Computed values

At the GGA-PBEsol level, the Mg-Rh-Al compound Mg2RhAl3 in P63/mmc, #194 shows an average volume per atom of 16.6 A^3/atom.
According to GGA-PBEsol, the (010) surface of Ga3BNAs3 in Cm (3.7 Å film) has a theoretical Eg (direct) of 1.901 eV.
According to PET-OMat-S (machine-learned potential), a neutral tin-on-sulfur antisite (site 4 of 4) in titanium tin platinum sulfide (TiSnPt2S8) in P2/m, #10 (24-atom cell, from the pure elements) (remark: doubtful: it includes the strain energy of another functional's geometry) has a ΔEf of 0.78 eV.
At the SG4 level, rhodium-site tungsten in Ti-Rh compound Ti2Rh in I4/mmm, #139 (1 in 9) shows a density of electronic states g(E) within roughly 0.4 eV on either side of the Fermi level of 0.854 states/eV per atom.